Computed values

Formula & Symmetry & System & Method & Remark & Result \\
\hline
In2O3 with an amorphous structure & - & O atom (bonded to 3 In; 3.95 Å from the defect) (the lower in shift of 2 such) at interstitial H (charge +1; as a hydroxyl; nearest metals In at 2.6 Å, In at 2.6 Å, In at 2.7 Å, In at 3.1 Å and In at 3.3 Å) & r²SCAN & not checked against measurements; a learned potential made the glass; without the cell's charged background, about 0.2 eV higher per unit of positive charge; with the core hole its sign may differ & initial-state O 1s core-level binding energy shift relative to the O average in the defect-free film -0.29 eV; ΔEB(O 1s, initial state) with respect to the same site in the defect-free cell 0.15 eV \\
a free-standing (011) film of 8 cation layers cut from polar orthorhombic (Pca21) Hf0.5Zr0.5O2 & - & polar axis c, Hf and Zr in alternate planes, 1×2 cell, with 3 × (OH⁻ added on the positive face and H⁺ added on the negative face) per 75 Å² cell & r2SCAN+rVV10 & not checked against measurements & total energy of the corresponding bulk phase relative to the bulk m-phase (P21/c) 38.7 meV per cation \\
wurtzite Al0.75Sc0.25N with Gd on 2.08% of the cation sites & - & stress-free, one quasi-random Al35Sc12GdN48 cell, lowest unconstrained path found for polarization reversal in 48 formula units & r2SCAN+rVV10 & not checked against measurements & ferroelectric switching energy barrier 74.8 meV per formula unit \\
C6H6* on Ru(10-11) & - & - & RPBE//rev-vdW-DF2 & the same calculation in rev-vdW-DF2 missed its lab check on binding energies & harmonic Gibbs free energy of adsorption at 10 Pa and 200 °C 0.39 eV; harmonic Gibbs free energy of adsorption at 10 Pa and 300 °C 0.66 eV; harmonic Gibbs free energy of adsorption at 10 Pa and 400 °C 0.93 eV \\
amorphous InGaZnO4 of low density (5.53 g/cm³) & - & Ga atom (neighbours O at 1.84, 1.86 and 1.89 Å; H at 1.65 Å; nearest metal Zn at 2.86 Å; 1.65 Å from the defect) at an O vacancy holding two H (charge 0; as two H on metals; the missing O was bonded to 1 In and 2 Ga; nearest metals Ga at 1.6 Å, In at 2.2 Å, Ga at 2.5 Å, Zn at 2.9 Å and Ga at 3.6 Å) & LAK on r2SCAN geometries & such values missed their lab check; a learned potential made the glass & C_Q(⁷¹Ga) -9.3 MHz; EFG tensor asymmetry 0.64 \\
β-silicon nitride & - & B interstitial (B_i), charge +1, no free-carrier scattering, 1e20 defects/cm³, 300 K, relaxation-time approximation & HSE06 (partly with r2SCAN force constants) + T-matrix and Boltzmann transport & the same calculation in r2SCAN missed its lab check on dopants that give free carriers; the defect's scattering is probably a little low; this method makes the pure crystal's conductivity far too high & phonon frequency f_50 at 50% of the accumulated κph 3.4 THz; MFP at the 50% point of the phonon thermal conductivity accumulation function 410 nm \\
Si2N2O & Cmc21 & vacancy of Si, charge -1, spin 1/2, about C1 symmetry, nucleus: Si with 1 O at 1.63 Å and 3 N at 1.71 to 1.74 Å, 1.71 Å from the atom with the most spin, the lower in isotropic coupling's size of 2 such & PBEsol on HSE06 geometries & this charge is never the stable one; the isotropic part lacks core polarization & isotropic hyperfine interaction with the ²⁹Si nucleus 23.9 MHz; A_dip(²⁹Si) (A∥ = A_iso + 2A_dip) -1.34 MHz \\
aqueous species Ru(SO4)2(H2O)4⁻ & - & octahedral, doublet, ligand bound by 2 sulfuryl O; ligand, in any protonation state: sulfate & ωB97M-V/SMD//B3LYP-D4 with no outer waters & - & intrinsic atomic orbital (IAO) charge of the Ru atom 1.35 e; avg. IAO charge on a bound SO4 ligand -1.45 e; mean IAO fragment charge per aquo ligand 0.14 e; maximum hydrogen IAO charge 0.440 e; Ru spin population 0.90 \\
Al1 Lu1 Ni1 & P-62m, no. 189 & r2SCAN structure & HSE06 + Boltzmann transport with a constant mean free path & the same calculation in r2SCAN missed its lab check; a component's sign depends on the scattering that is assumed; so anisotropic that a polycrystal's value can lie far from the mean & ordinary Hall effect (OHE) coefficient in a weak a-axis magnetic field at 295 K (negative for electrons) 1.05 ×10⁻¹⁰ m³/C; ordinary Hall coefficient R0 in the low-field limit (T = 295 K, H ∥ c, negative for electrons) 1.07 ×10⁻¹⁰ m³/C; direction-averaged initial slope dρ_H/dB of the ordinary Hall resistivity at 295 K (negative if electron-like) 1.06 ×10⁻¹⁰ m³/C \\
Al1 N2 Ti1 & I41/amd, no. 141 & N-vacancy-assisted migration of N-site Ag, an ordered alloy & PBEsol on r2SCAN geometries & not checked against measurements & vacancy–solute binding energy, positive for attraction 0.84 eV \\
single potassium adatom on suspended monolayer ZrS2 (1T polytype) without defects & - & at the transition state for passing through & r2SCAN+rVV10 & - & sheet distortion energy (E_dist) 4.34 eV \\
amorphous 3:1:2 indium-gallium-zinc oxide & - & O atom (neighbours In at 2.08 Å (which has 6 O), In at 2.08 Å (5 O), In at 2.21 Å (6 O)), defect-free, quenched sample 3, rearranged to a lower form, 1 eV broadening, energy scale calibrated to ZnO's measured peak & r2SCAN with a full core hole & such values missed their lab check; a learned potential made the glass & leading-edge position of the O K-edge XAS at σ_abs = 0.25 Mb 531.02 eV; normalized first moment of the O K-edge XAS spectrum over 528–548 eV 538.25 eV; oxygen K-edge absorption peak energy (1st of 3 peaks) 532.9 eV; energy of the 2nd of 3 maxima in the oxygen K-edge X-ray absorption spectrum 535.3 eV; O K-edge photoabsorption peak location (no. 3 of 3) 538.4 eV \\
amorphous 2:1:1 indium-gallium-zinc oxide & - & O atom (bonded to 3 In and 1 Zn; 3.26 Å from the defect) at an O vacancy (charge 0; the missing O was bonded to 3 In and 1 Zn; nearest metals Zn at 1.7 Å, In at 2.1 Å, In at 2.1 Å, In at 2.6 Å and In at 3.5 Å) & HSE06 on r2SCAN geometries & such values missed their lab check; a learned potential made the glass & oxygen-17 quadrupolar coupling C_Q -3.51 MHz \\
Sn-alloyed polar Pca2₁ HfO2 with Sn on 6.25% of cation sites & - & stress-free, one quasi-random Hf30Sn2O64 cell & LDA & not checked against measurements & Hill bulk modulus, BH 231 GPa; Hill shear modulus, GH 118 GPa \\
non-crystalline SiO2 carrying 4.1 OH per nm² of surface & - & Si atom (in a molecule with no bond to the surface; bonded to N and 3 C) of intact adsorbed trimethyl(pyrrolidino)silane, coverage 0.69 per nm² & r2SCAN ΔSCF on r2SCAN+rVV10 geometries & its lab check passed, but had no case like this; one small patch, and a learned potential made the glass; the surface is metastable, as it has a lower form; at best metastable, as a reacted form is lower & Si 2p3/2 BE (vs. E_vac of the adsorbate-free surface, one-point calibration to experiment) 106.37 eV; ΔBE(Si 2p3/2) vs. the substrate peak -2.49 eV; initial-state component of the Si 2p3/2 binding energy shift with respect to the substrate line -2.15 eV; final-state contribution to the Si 2p3/2 core-level shift relative to the substrate peak -0.34 eV \\
In-Zn-O in the amorphous phase (In:Zn at. ratio 1:3) & - & O atom (neighbours Zn at 2.02 Å (which has 4 O), Zn at 2.04 Å (4 O), In at 2.13 Å (5 O), In at 2.57 Å (6 O), In at 2.62 Å (5 O); 1.77 Å from the defect) at an O vacancy (charge +2; the missing O was bonded to 3 In and 1 Zn; nearest metals In at 2.0 Å, In at 2.2 Å, In at 2.6 Å, Zn at 2.8 Å and Zn at 2.9 Å) & r2SCAN ΔSCF & not checked against measurements; a learned potential made the glass; includes a lasting rearrangement of the glass; without the cell's charged background, about 0.2 eV higher per unit of positive charge & O 1s core-level shift (CLS) from the mean O binding energy in the pristine film -0.06 eV \\